AlN, defect pair of a Ga substitutional on Al and a Mg substitutional on Al, charge 0, spin 1/2, about Cs symmetry, nucleus: N with 3 Al at 1.84 to 1.88 Å and 1 Mg at 1.99 Å, 3.31 Å from the atom with the most spin, mean of 2 alike / PBEsol on HSE06 geometries (remark: the sign means little, as η is near 1) / quadrupole coupling eQVzz/h of ¹⁴N: 0.56 MHz
Si2N2O (Cmc21), N on O's site next to O on N's site, charge +1, spin 1/2, about C1 symmetry, nucleus: N with 3 Si at 1.69 to 1.74 Å, 2.78 Å from the atom with the most spin / r2SCAN on HSE06 geometries / quadrupole coupling eQVzz/h of ¹⁴N: -1.90 MHz / net spin on the atom (in its Voronoi cell): 0.038 electrons
GaN, defect pair of an In substitutional on Ga and an interstitial F atom, charge 0, spin 1/2, about C1 symmetry, nucleus: N with 3 Ga at 1.90 to 1.99 Å and 1 F at 2.19 Å, with the most spin / r2SCAN on HSE06 geometries (remark: this charge is never the stable one) / quadrupole coupling eQVzz/h of ¹⁴N: 3.99 MHz / net spin on the atom (in its Voronoi cell): 0.826 electrons
beta-Si<sub>3</sub>N<sub>4</sub> (No. 176), defect pair of a C substitutional on Si and a Mg substitutional on Si, charge -1, spin 1/2, about C1 symmetry, nucleus: N with 2 Si at 1.70 Å, with the most spin / r2SCAN on HSE06 geometries / quadrupole coupling eQVzz/h of ¹⁴N: 3.99 MHz / net spin on the atom (in its Voronoi cell): 0.626 electrons